Within r2SCAN, delta-SnAu (P6₃/mmc, #194) (+2.4% biaxial strain in the (0001) plane, other dimensions held) (remark: without LO-TO splitting) is found to have a highest-frequency Γ mode without LO–TO splitting of 152 cm⁻¹.
rhombohedral bismuth telluride (Bi₂Te₃) (R-3c, #167) was studied in DD-RSH-CAM, where its computed minimum direct band gap equals 0.940 eV. In the lab, Bi2Te3 (R-3m) shows a smallest direct gap of 0.18 eV.
monoclinic Na₂SrSiS₃Se (Cm, #8) was studied in PBEsol, where its lowest q = 0 optical phonon frequency ν_opt (minus sign if imaginary) equals 60.78 cm⁻¹, its orientationally averaged electronic relative permittivity εr,∞ equals 4.885 and its static refractive index n(0) averaged over directions equals 2.210.
Within r²SCAN+D4, trigonal strontium calcium cadmium iodide (SrCaCdI₆) (P312, #149) is found to have a reciprocal of the direction-averaged inverse hole effective mass of 0.815 m_e and a mixing energy relative to Ca₂CdI₆ and Sr₂CdI₆ in the P-31m structure of 1.565 meV/atom.
tetragonal CoAuSn₄ intermetallic (P4/mmm, #123) was studied in TPSS (remark: doubtful: it includes the strain energy of another functional's geometry), where its E_f equals -0.10 eV/atom.
Within PBEsol, tetragonal lithium cadmium indium sulfide (LiCd₂InS₄) (I-42m, #121) is found to have a C13 of 42.73 GPa, a C33 of 62.65 GPa, a C44 of 25.49 GPa, a Poisson's ratio (Hill) of 0.345, an aggregate compressional wave velocity VP of 4.103 km/s and a transverse wave speed cT in a polycrystalline solid of 1.997 km/s.
hexagonal BaCsCO₃F (P-6m2, #187) was studied in PBEsol, where its E_f equals -2.47 eV/atom.
rhombohedral Ge₂Si₃C₂ (R3m, #160) (at 2 GPa) was studied in r2SCAN, where its lowest q = 0 optical phonon frequency ν_opt (minus sign if imaginary) equals 56.38 cm⁻¹.